First-principles data

Within r2SCAN on r2SCAN+rVV10 geometries, a surface O atom (bonded to 2 Si; 1.1 Å below the surface's top heavy atom; one of 5 alike) of α-quartz SiO2(10-10) with 7.6 vicinal silanols per nm² is found to have a ground-state partial charge on O from Bader analysis of -1.62 e and a net Bader charge of the core-ionized oxygen atom, core-hole charge included of -0.90 e.

Within r2SCAN on r2SCAN+rVV10 geometries, a surface O atom (bonded to H and 2 Hf; 0.1 Å above the adsorbate-free surface's top heavy atom) beside reacted acetylacetone (enol) (split into C5H7O2 (on Hf) and H (on O)) on clean (-111) face of HfO2 in the monoclinic phase (surface coverage 0.76 nm⁻²) (remark: other products may be lower) is found to have a ground-state partial charge on O from Bader analysis of -1.33 e and a net Bader charge of the core-ionized oxygen atom, core-hole charge included of -0.81 e.

Within r2SCAN on r2SCAN+rVV10 geometries, an O atom (bonded to C, and to Al of the surface) of intact adsorbed acetone on clean α-Al2O3(0001) (surface coverage 0.73 nm⁻²) (remark: less sure, as electrons probably drifted into a level that the hole pulls down) is found to have a net Bader charge of the core-ionized oxygen atom, core-hole charge included of -0.76 e and a change in adsorbate Bader electron population from the ground state to the core-hole state (overestimates electron transfer) of 0.30.